Calculated properties

Formula	Symmetry	Case	Theory	Remark	Result
N_Si–H complex near the SiO₂/Si(001) interface (model 2)	-	within non-crystalline SiO₂, 0.8 Å from interface no. 1	TASK	one site in one model; shallow levels aren't counted; includes a wider rearrangement of the stack; its depth differs with its charge	most stable charge state over the full Si bandgap 0.00 e
N vacancy near the interface of SiO2 on Si3N4 (model 2)	-	at a depth of 2.2 Å in amorphous Si₃N₄ from interface 2, 3-fold coordinated by Si	HSE06	one site in one model; a metastable level; this method missed its lab check; includes rebonding	vertical transition level relative to the a-Si₃N₄ valence band maximum, q = 0 → +1 0.20 eV; E(q = +1, geometry of q = 0) − E(q = +1, relaxed geometry) 2.89 eV; ΔQ (+1/0) 14.3 amu^½ Å
O interstitial in amorphous In-Ga-Zn-O (In:Ga:Zn = 2:3:1)	-	site whose q = 0 relaxed structure is a peroxide, cation distances 2.09 Å (Ga), 2.26 Å (In) and 2.42 Å (In) for one O, 2.18 and 2.28 Å (both In) for the other, n-type limit with EF at the CBM, ½O₂ reservoir	HISS	a learned potential made the glass; not checked against measurements, and a related check on crystals missed; a single hole may be bound too weakly; one site in one model; includes a lasting rearrangement of the glass; a lower form of another sort isn't counted	formation energy in charge state -1 -0.46 eV
MgZnSe₂	P4̄m2, #115	zirconium substituting for magnesium (ZrMg), ordered alloy, at the chemical-potential limit that minimizes the defect formation energy, μ_Zr = -1.59 eV and μ_Mg = -1.32 eV referenced to the elements	r²SCAN+rVV10 with HSE06 band edges	not checked against measurements	energy of formation for net charge +2 with the electron chemical potential at the VBM -1.72 eV; energy of formation for net charge +1 with the electron chemical potential at the VBM -0.12 eV; energy of formation for net charge 0 with the electron chemical potential at the VBM 2.46 eV; energy of formation for net charge -1 with the electron chemical potential at the VBM 5.68 eV; energy of formation for net charge -2 with the electron chemical potential at the VBM 8.96 eV; formation energy with the Fermi level at midgap 1.22 eV
α-cristobalite SiO₂(101) with 4.9 F per nm², after adding 0.6 HF per nm²	-	recoil ejection of OH from the surface, individual trajectory after a 8.219 eV surface-normal kick toward the vacuum on OH as a whole, linked to the slab by 1 O–Si bond, its O located 0.61 Å below the uppermost atom, 1.63 nm² cell at 0 K	r²SCAN molecular dynamics	-	magnetic moment summed over the atomic spheres of the OH at 5.74 fs 0.00 μ_B; magnetic moment summed over the atomic spheres of the OH at 12.31 fs 0.00 μ_B; magnetic moment summed over the atomic spheres of the OH at 20.28 fs 0.00 μ_B; magnetic moment summed over the atomic spheres of the OH at 31.49 fs 0.53 μ_B; magnetic moment summed over the atomic spheres of the OH at 47.81 fs 0.68 μ_B; magnetic moment summed over the atomic spheres of the OH at 70.31 fs 0.73 μ_B
Rh interstitial in a-Na₂Si₂O₅	-	charge state q = 0, arithmetic mean over cells	r²SCAN+rVV10 on r²SCAN geometries	not checked against measurements; a learned potential made the glass	migration barrier over 10 Å from the lowest-energy site 1.64 eV
2H-MoTe₂:V (P63/mmc, [V] = 4.1×10²⁰ cm⁻³, 3.12% of Mo sites)	-	bulk layered material, ordered neutral dopants, lattice constants fixed at pristine r2SCAN+rVV10 values, SOC neglected	r²SCAN on r²SCAN+rVV10 geometries	not checked against measurements	rigid-band EV − EF of the undoped host at the same hole density 0.121 eV; Fermi-level DOS of the undoped crystal in the rigid-band approximation (RBA) at the same hole density p 7.3e+21 per eV per cm³
monoclinic ZrO2	P21/c	interstitial N, net spin 0 μB at charge -1 and 1 μB at charge -2	DD-r²SCAN	a lower electronic state was found; one charge is never the lowest (negative U); one vibration describes it poorly; the carrier changes its orbital on the way; from an extrapolated curve; such barriers missed their lab check, and real ones can be far lower	classical barrier for electron capture at charge state -1 (configuration-coordinate diagram) 0.68 eV; activation barrier for capture of an electron at charge -1, Marcus model 0.33 eV
Al/F co-substituted tetragonal Hf₀.₅Zr₀.₅O₂ of space group P42/nmc, with Al on 6.25% of cation sites and F on 3.12% of anion sites	-	fully relaxed, single Hf₁₅Zr₁₅Al₂O₆₂F₂ SQS	r²SCAN+rVV10	not checked against measurements	shortest pseudocubic lattice parameter 5.048 Å; middle pseudocubic lattice parameter 5.056 Å; longest pseudocubic lattice parameter 5.200 Å
diamond(100)-(2×1), with one H on each dimer atom	-	etch step (*C)2(*CH)CH + Cl(g) → (*C)2(*CH)C• + HCl(g) (Cl• taking H), 1.01 nm² cell	HSE06-D3(BJ)//r²SCAN+rVV10	this method missed its lab check on barriers; no saddle was found; semilocal DFT tends to lower or remove radicals' barriers; the gas has taken charge in one state, which semilocal DFT tends to put too low	ΔE‡ relative to the adsorbed state 0.74 eV
gaseous Ir(C2H4)2	-	name: bis(ethylene)iridium	binary-encounter-Bethe (BEB) theory on G0W0 levels//ωB97X-D3(BJ)	not checked against measurements	electron-impact ionization rate constant (Maxwellian EEDF, Te = 2 eV) 1.4e-15 m³/s; electron-impact ionization rate constant (Maxwellian EEDF, Te = 3 eV) 8e-15 m³/s; electron-impact ionization rate constant (Maxwellian EEDF, Te = 5 eV) 3.9e-14 m³/s; electron-impact ionization rate constant (Maxwellian EEDF, Te = 10 eV) 1.7e-13 m³/s
H₃O⁺-assisted cleavage of the Si–N bond of Si(NHSiH₃)(NH₂)₂-NH₂ (a Si3N4 model cluster) by H₃PO₄ in water	-	reactants plus 3 explicit H2O, preformed etchant complex conc. 1 M, associative mechanism	B3LYP-D4/C-PCM	this method missed its lab check; ωB97M-V's Si-N barriers are far below those from measured etch rates	Gibbs free energy increase at 25 °C between the two points that define the ωB97M-V barrier 39.9 kJ mol⁻¹
amorphous As2Se3	-	one triplet O2 molecule	PBE0-D3(BJ) on r²SCAN+rVV10 geometries	not checked against measurements; a learned potential made the glass; the search can miss sites where the gas takes an electron or reacts	dissolution energy at the most favourable site (referenced to the free gas, negative for binding, 5-cell median) -0.09 eV
NbSi2	P6222	P migration by the interstitial mechanism, on the way P takes a site of Si and pushes that atom out	r²SCAN+rVV10 on rescaled r²SCAN geometries	not checked against measurements	activation energy for migration along [001] neglecting zero-point energy 0.79 eV; migration energy Em along [001] including r2SCAN ZPE 0.77 eV
elementary step cyclo[CCCH₂CH₂CCCHCH]* + O* -> cyclo[CCCH₂CHCCCHCH]* + OH* on the Ir(100) surface	-	-	harmonic transition-state theory on RPBE//rev-vdW-DF2	-	lg(kf/s⁻¹) at 200 °C, site-normalised, unit coverages 1.1; lg(kf/s⁻¹) at 300 °C, site-normalised, unit coverages 3.2; lg(kf/s⁻¹) at 400 °C, site-normalised, unit coverages 4.7; log10 of the reverse rate coefficient in s⁻¹ per surface site at 300 °C, for unit coverages of the reacting species 3.0
Mo(110), with half a layer of O in threefold hollows (2×1)	-	C atom (bonded to 2 F, and to 2 Mo of the surface) of intact adsorbed CF2, coverage 0.89 per nm²	r²SCAN on r²SCAN+rVV10 geometries	-	C Bader charge (ground state) 0.61 e; QTAIM charge of C in the presence of the core hole, including the hole's charge 0.08 e; adsorbate Bader electron gain in the core-hole state (overstates charge transfer) 0.98
gaseous InCl2	-	name: indium dichloride	binary-encounter-Bethe (BEB) theory on G0W0 levels//ωB97X-D3(BJ)	this method missed its lab check	maximum total electron-impact ionization cross section 11.2 Å²
outward migration of chlorine at Ti(0001)	-	absorbed Cl (up to 2.15 Å deep) to adsorbed, each in its lowest-energy site, 1.9 atoms/nm²	RPBE on rescaled rev-vdW-DF2 geometries	not checked against measurements; magnetic, but relaxed without spin	overall energy barrier without zero-point correction 0.10 eV
N(CH3)2 adsorbed on Al/Ru-terminated RuAl(110)	-	-	rev-vdW-DF2	this method missed its lab check	E_f [CH₄(g)/NH₃(g)/H₂(g) reference] 1.25 eV
α-AlF₃(011̄2) at the hexacoordinated surface site	-	reaction Al* + 3 F* + 3 CH3COOH(g) → Al vacancy + Al(CH3COO)3(g) + 3 HF(g) at a top Al atom (originally bonded to 6 F), surface unit cell of 1.92 nm²	r²SCAN+rVV10	this method missed its lab check on which materials etch	overall ΔE per removed atom 5.32 eV
first-order saddle point on the gas-phase protolysis pathway from Hf(CH₃O)₄ + HI to Hf(CH₃O)₃I + CH₃OH	-	singlet reaction channel	ωB97X-D3(BJ)	-	breaking Hf–O bond length 2.00 Å; Mayer bond order for the Hf-O bond being cleaved 0.79; breaking H–I bond length 1.67 Å; Mayer bond order for the H-I bond being cleaved 0.84; interatomic distance R(Hf-I) of the incipient bond 3.61 Å; Mayer bond index for the forming Hf-I bond 0.13
gaseous RuCl3Br	-	name: bromotrichlororuthenium	binary-encounter-Bethe (BEB) theory on G0W0 levels//ωB97X-D3(BJ)	not checked against measurements; a ground state's spin is unsure	total EI cross section (10 eV) 0.0513 Å²; total EI cross section (12 eV) 0.633 Å²; total EI cross section (15 eV) 3.18 Å²; total EI cross section (20 eV) 8.09 Å²; total EI cross section (30 eV) 14.2 Å²; total EI cross section (50 eV) 18.9 Å²
Ti at the Σ = 19 (331)[11̄0] symmetric tilt boundary in face-centered cubic Cu	-	substituted for Cu, areal solute concentration 0.9 atoms/nm²	LAK + Landauer transport	the same calculation in r2SCAN missed its lab check on pure metals' clean boundaries; may not be converged	RA_doped − RA_clean 0.137 fΩ m²; RA product 0.401 fΩ m²; average electron reflection coefficient 31.6 %; areal Landauer conductance 0.7888 ×10¹⁵ S/m²
the reaction Si3H8* → SiH3SiH2* + SiH3* on Ni/Si-terminated NiSi(111) precovered with 1.7 CH2CHCH2 per nm²	-	1.16 nm² cell	harmonic transition-state theory on r²SCAN+rVV10//rev-vdW-DF2	the same calculation in rev-vdW-DF2 missed its lab check on clean surfaces' barriers; getting through the layer probably has a higher barrier; the saddle is mainly another motion than the bond's breaking	log10(k1/s⁻¹), forward step, T = 200 °C 12.5; log10(k1/s⁻¹), forward step, T = 300 °C 12.2; log10(k1/s⁻¹), forward step, T = 400 °C 11.9; log10 of the reverse rate coefficient in s⁻¹ per surface site at 300 °C, for unit coverages of the reacting species -1.5; log10 of the probability of reaction per impinging gas molecule at 300 °C, provided the layer does not block it -0.1